{"formula": "thermal atomic layer deposition of Mo on Mo(110) from Mo(C₆H₆)₂ and H₂O, with Mo(C₆H₆)₂ dosed first", "case": "doses: 10 Pa for 2 s then 100 Pa for 10 s, with 5 s purges", "xc": "a mean-field microkinetic model on rev-vdW-DF2 (worse than guessing on published processes)", "remark": "this model missed its lab check; the model has no sink for the precursor's carbon, so any that stays limits growth; saturation is unsure, as dense layers rebuild the surface; no growth of Mo, with solid MoC favoured; that may be false, as this functional puts deposition too far uphill", "net Mo atom uptake per ALD cycle at 300 °C [atoms/nm²]": 0.088}
{"formula": "Ge", "case": "tellurium substitutional, defect charge +1, spin moment 1 μB, 1×10²⁰ defects per cm³, phonon-electron scattering not included", "xc": "PBEsol (partly with r²SCAN force constants) + T-matrix and Boltzmann transport", "remark": "the same calculation in r2SCAN missed its lab check on dopants that give free carriers; leaves out scattering by the defect's spin or reorientation; from a small supercell, whose images affect the defect strongly; the host's gap nearly or wholly closes in this functional", "lattice contribution to the thermal conductivity at 200 K [W m⁻¹ K⁻¹]": 50.1, "lattice contribution to the thermal conductivity at 400 K [W m⁻¹ K⁻¹]": 26.8, "lattice contribution to the thermal conductivity at 600 K [W m⁻¹ K⁻¹]": 17.9}
{"formula": "amorphous In₂O₃ (a-In₂O₃)", "case": "O atom (bonded to 4 In; 3.07 Å from the defect) at interstitial H (charge -1; as a hydroxyl; nearest metals In at 2.3 Å, In at 2.6 Å, In at 2.7 Å, In at 2.9 Å and In at 3.0 Å)", "xc": "HSE06 on r²SCAN geometries", "remark": "such values missed their lab check; a learned potential made the glass; metals trap two of the electrons, and in HSE06 such forms are almost never as stable as charge +1; includes a lasting rearrangement of the glass", "NQCC C_Q for ¹⁷O [MHz]": 1.60}
{"formula": "atomic O adsorbed on Ir(111) precovered with 1.2 (Cp) per nm²", "case": "1.61 nm² cell", "xc": "optB88-vdW//rev-vdW-DF2", "remark": "the same calculation in rev-vdW-DF2 missed its lab check on clean surfaces", "formation energy referenced to gas-phase H₂O and H₂ [eV]": 0.43}
{"formula": "bare Si₀.₅Ge₀.₅(100) in the p(2×2) buckled-dimer reconstruction", "case": "surface Si atom (bonded to Si and 2 Ge, and to N of the adsorbate; 0.6 Å below the adsorbate-free surface's top heavy atom) beside intact adsorbed Hf(NMe2)4, adsorbate coverage of 0.82 per nm²", "xc": "r²SCAN on r²SCAN+rVV10 geometries", "remark": "one random arrangement of the alloy; a bond of the surface opens", "ground-state Bader charge of Si [e]": 0.61, "final-state partial charge on Si from Bader analysis, including the charge of the core hole [e]": -0.15}
{"formula": "unmodified aluminum (111)", "case": "ordered monolayer of the carboxylic acid C9H18O2 (R-COOH → RCOO* + ½ H2, R = octyl), 4.15 molecules/nm², 2 per cell", "xc": "rev-vdW-DF2", "remark": "not checked against measurements", "substrate work function before coating [eV]": 4.23}
{"formula": "ZnTe (F-43m) with Br on 6.25% of the Te sites (1.1×10²¹ cm⁻³)", "case": "periodic array of neutral dopants, at the undoped r2SCAN+rVV10 lattice", "xc": "r²SCAN", "remark": "the same calculation in HSE06 missed its lab check", "change in optical m* on switching on spin-orbit coupling for the pristine host in the rigid-band approximation (RBA) at the same n-type carrier density [%]": 1}
{"formula": "initially bare monoclinic WO3(001), after replacing 1.8 O per nm² by 2 Cl each", "case": "reaction O(surface) + 2 HCl(g) → 2 Cl(surface) + H2O(g), 1.08 nm² cell", "xc": "rev-vdW-DF2//r²SCAN+rVV10", "remark": "not checked against measurements", "integral reaction energy at this coverage, averaged from zero coverage [eV]": -0.49, "mean energy change of the reaction on going from 0.9 nm⁻² to this coverage [eV]": -0.70}
{"formula": "an extra Ni atom in densified amorphous SiO2", "case": "charge +1, mean over cells", "xc": "HSE06 on r²SCAN geometries", "remark": "not checked against measurements; the glass is a bond-switching model", "barrier for 10 Å migration out of its deepest site [eV]": 0.62}
{"formula": "Si₃H₈(ad) → SiH₃SiH₂SiH₂(ad) + H(ad) on Co/Si-terminated CoSi(100) precovered with 8.5 × 10¹⁴ Cl atoms/cm²", "case": "simulation cell of 1.17 nm² in the surface plane", "xc": "RPBE//rev-vdW-DF2", "remark": "not checked against measurements; the surface itself rearranges; it may split as it lands; the layer rearranges into a higher form than its reference, and a lower one may exist", "reaction energy for separately adsorbed reactants and products [eV]": 1.58}
{"formula": "F_O defect in a-Ga-Zn-O (Ga/Zn = 5/1)", "case": "Ga–O bond distances of 1.86, 1.86 and 1.95 Å at this oxygen site before the defect is introduced", "xc": "HSE06 (relaxed in HSE06)", "remark": "a learned potential made the glass; not checked against measurements; one site in one model; one of its charges may have a lower form", "charge-state transition level (+/-) under the CBM [eV]": 0.30}
{"formula": "3C-SiC", "sg": "F-43m", "case": "Al on Si's site next to B on Si's site, 3C polytype, charge -1, spin 1/2, about Cs symmetry", "xc": "HSE06", "integrated spin density summed over all Al sites [electrons]": 0.06, "integrated spin density summed over all B sites [electrons]": 0.01, "integrated spin density summed over all C sites [electrons]": 0.89, "integrated spin density summed over all Si sites [electrons]": 0.04}